According to LC-ωPBE-D3(BJ)/SMD//B3LYP-D4, aqueous Si-Ge scission with F⁻ as the etching species (Si(GeH3)(OH)2-GeH3 cluster for SiGe) (etchant 1 mol dm⁻³, 1 additional explicit solvent water, associative mechanism) (remark: this method missed its lab check; with so few waters the separated reactants lie too high, so the etchant seems too reactive) has a ΔG(separated reactants → product complex) at 25 °C of -81.9 kJ mol⁻¹.
According to LC-ωPBE-D3(BJ)/SMD//B3LYP-D4, the aqueous-phase hydrolysis of the In-N linkage by H3O⁺ in the InCl2(H2O)-NH2 cluster representing InN (1 M etchant, +3 explicit H2O, hydrolytic cleavage) (remark: this method missed its lab check; includes the metal's uptake of water; the metal may hold too few waters) has a ΔG(separated reactants → product complex) at 25 °C of -9.0 kJ mol⁻¹.
At the DLPNO-CCSD(T)/CBS//B3LYP-D4 plus ωB97M-V/SMD solvation level, the splitting of the silicon model compound Si(SiH3)(OH)2-SiH3 at the Si-Si bond by the F⁻ anion in water (etchant 1 mol dm⁻³, 1 additional explicit solvent water, associative mechanism) (remark: this method missed its lab check; with so few waters the separated reactants lie too high, so the etchant seems too reactive) shows a ΔG(separated reactants → product complex) at 25 °C of -119.2 kJ mol⁻¹.
According to LC-ωPBE-D3(BJ)/SMD//B3LYP-D4, the Si-N cleavage reaction in silicon nitride wet etching by aqueous HF2⁻ (model cluster Si(OH)3-NH2) (no explicit water beyond the model, etchant concentration 1 mol·L⁻¹, associative mechanism) (remark: this method missed its lab check; with so few waters the separated reactants lie too high, so the etchant seems too reactive) has a ΔG(separated reactants → product complex) at 25 °C of -28.6 kJ mol⁻¹.
According to PBE0-D3(BJ)/SMD//B3LYP-D4, the Si-Si bond rupture of SiH2-Si under attack by F⁻ (with NH4⁺) in aqueous solution, on an edge of a ten-atom cage of silicon with H caps, as on a (100) face (cluster model) (3 additional explicit water molecules, 1 M preassociated etchant, associative pathway) (remark: this method missed its lab check) has a ΔG(separated reactants → product complex) at 25 °C of 7.6 kJ mol⁻¹.
According to ωB97M-V/C-PCM//B3LYP-D4, the Si-N cleavage reaction in silicon nitride wet etching by aqueous HF2⁻ (model cluster Si(OH)3-NHSiH3) (associative pathway, 2 additional explicit waters, etchant concentration 1 mol/L) (remark: this method missed its lab check) has a ΔG(separated reactants → product complex) at 25 °C of -28.1 kJ mol⁻¹.
According to PBE0-D3(BJ)/SMD//B3LYP-D4, the aqueous cleavage of the Si-N bond of Si(OH)2F-NHSiH3 (a cluster model of silicon nitride) by water (helped by NH3) (3 further explicit waters, etchant at 1 mol/L, associative path) (remark: this method missed its lab check) has a ΔG(separated reactants → product complex) at 25 °C of -28.4 kJ mol⁻¹.
At the r²SCAN-D4/SMD//B3LYP-D4 level, the Si(OH)3-OSi(OH)3 + 2 HF reaction (aqueous, Si-O cleavage, SiO2 cluster model) (3 additional explicit water molecules, 1 M preassociated etchant, associative pathway) (remark: this method missed its lab check) shows a ΔG(separated reactants → product complex) at 25 °C of -0.8 kJ mol⁻¹.
According to ωB97M-V/C-PCM//B3LYP-D4, the In(OH)2(H2O)-AsH2 + H2O2 reaction in water (In–As bond oxidation, cluster model of InAs) (no extra waters treated explicitly, 1 molar etchant, oxidation in multiple steps) (remark: this method missed its lab check; includes the metal's uptake of water; the metal may hold too few waters) has a ΔG(separated reactants → product complex) at 25 °C of -250.5 kJ mol⁻¹.
According to PBE0-D3(BJ)/SMD//B3LYP-D4, the aqueous cleavage of the Si-N bond of SiF3-N(SiH3)2 (a cluster model of silicon nitride) by H3PO4 with H3O⁺ (3 further explicit waters, etchant at 1 mol/L, its parts already together, associative path) (remark: this method missed its lab check) has a ΔG(separated reactants → product complex) at 25 °C of 3.7 kJ mol⁻¹.
At the ωB97M-V/SMD//B3LYP-D4 level, the aqueous cleavage of the Si-N bond of Si(NH2)F2-N(SiH3)2 (a cluster model of silicon nitride) by water (helped by NH3) (3 further explicit waters, etchant at 1 mol/L, associative path) (remark: this method missed its lab check) shows a ΔG(separated reactants → product complex) at 25 °C of -50.0 kJ mol⁻¹.
According to LC-ωPBE-D3(BJ)/SMD//B3LYP-D4, the aqueous cleavage of the Si-H bond of Si(CH3)3-H (a cluster model of hydrogen-rich SiC or SiCO) by F⁻ (associative pathway, 3 additional explicit waters, etchant concentration 1 mol/L) (remark: this method missed its lab check) has a ΔG(separated reactants → product complex) at 25 °C of 12.3 kJ mol⁻¹.
According to r²SCAN-D4/SMD//B3LYP-D4, HF2⁻ attack on a SiF3-OSi(OH)3 cluster representing SiO2 with Si–O bond rupture in aqueous medium (associative pathway, 4 additional explicit waters, etchant concentration 1 mol/L) (remark: this method missed its lab check) has a ΔG(separated reactants → product complex) at 25 °C of -56.5 kJ mol⁻¹.
At the LC-ωPBE-D3(BJ)/SMD//B3LYP-D4 level, the cleavage of the In–P bond by HF in water for the In(OH)2(H2O)-PH2 cluster model of InP (4 added explicit waters, c(etchant) = 1 mol/L, via initial addition of the new group to the metal) (remark: this method missed its lab check; includes the metal's uptake of water; the metal may hold too few waters) shows a ΔG(separated reactants → product complex) at 25 °C of -7.0 kJ mol⁻¹.
At the PBE0-D3(BJ)/SMD//B3LYP-D4 level, the aqueous-phase hydrolysis of the Si-O linkage by H3O⁺ in the Si(OH)2F-OSi(OH)3 cluster representing SiO2 (associative pathway, 4 additional explicit waters, etchant concentration 1 mol/L) (remark: this method missed its lab check; probably too high, as the hydronium must stay beside the bond) shows a ΔG(separated reactants → product complex) at 25 °C of 34.6 kJ mol⁻¹.
At the LC-ωPBE-D3(BJ)/SMD//B3LYP-D4 level, silicon–silicon bond cleavage of SiH3–SiH3 by F⁻ in water, modelling silicon (associative pathway, 2 additional explicit waters, etchant concentration 1 mol/L) (remark: this method missed its lab check) shows a ΔG(separated reactants → product complex) at 25 °C of -34.3 kJ mol⁻¹.